DFT results

- Pd2PtTe4 (R-3m): vdW-DF-cx formation energy -0.34 eV/atom
- Cd3La (No. 225): r²SCAN formation energy -0.36 eV/atom
- BiPbTe (No. 156): r2SCAN+rVV10 formation energy -0.01 eV/atom
- SnGd2O2I4 (No. 139): r2SCAN+rVV10 formation energy -2.12 eV/atom
- vanadium phosphide (VP) (No. 187): r²SCAN formation energy -0.86 eV/atom; vs observed: VP (P63/mmc): formation enthalpy = -255.2 kJ/mol (298 K)
- GaTa2C MAX phase: r²SCAN formation energy -0.58 eV/atom
- wülfingite (zinc(II) hydroxide): r2SCAN+rVV10 formation energy -1.30 eV/atom; vs observed: formation enthalpy = -642 kJ/mol (298 K)
- SrBi2O4 (C2/m): PBEsol formation energy -1.75 eV/atom